Calculated properties

## amorphous In-Ga-Zn oxide (In:Ga:Zn = 2:1:2), Zn atom (bonded to 4 O; 2.49 Å from the defect) at interstitial H (charge +1; as a hydroxyl; nearest metals Zn at 2.5 Å, Zn at 2.5 Å, Zn at 2.5 Å, In at 2.6 Å and In at 2.7 Å)
LAK on r2SCAN geometries results
remark: such values missed their lab check; a learned potential made the glass; the structure isn't a minimum in HSE06
⁶⁷Zn quadrupole coupling C_Q (eQV_zz/h): -11.1 MHz